DFT results

Task: estimate the r²SCAN+rVV10 result for TlLaZnSe3 (Cmcm, orthorhombic).
Answer: 3d-projected electron count per Zn site in the occupied bands 10, barycentre of the filled part of the Zn 3d band referenced to the valence band edge E_v -6.59 eV, 4p-projected electron count per Se site in the occupied bands 4.8 and barycentre of the filled part of the Se 4p band referenced to the valence band edge E_v -1.86 eV

Q: What does r²SCAN+rVV10 give for C16H32In2N4 (P-1)?
A: The 2p-projected electron count per N site in the occupied bands is 3.1, the barycentre of the filled part of the N 2p band referenced to the valence band edge E_v is -5.82 eV, the 1s-projected electron count per H site in the occupied bands is 0.7, the barycentre of the filled part of the H 1s band referenced to the valence band edge E_v is -3.90 eV, the 5s-projected electron count per In site in the occupied bands is 1.0 and the barycentre of the filled part of the In 5s band referenced to the valence band edge E_v is -4.65 eV.